DFT results

## Cs2H6Pt in Fm-3m, barium dopant on a cesium site (Ba(Cs))
HSE results
defect's acceptor level by HSE06, above the valence-band top: 4.89 eV